{"compound": "molybdenum", "space_group": "Im3̄m", "system": "P–vacancy complex, vacancies in thermal equilibrium, P2 partial pressure of 1 bar, neglecting compound formation", "method": "r2SCAN+rVV10 on rescaled r2SCAN geometries", "remark": "not checked against measurements; beyond the dilute limit, so only a formal value", "log10 of the equilibrium concentration of dissolved P in atoms per host atom at 100 °C": 10.8, "log10 of the equilibrium concentration of dissolved P in atoms per host atom at 400 °C": 4.3, "log10 of the equilibrium concentration of dissolved P in atoms per host atom at 800 °C": 1.3}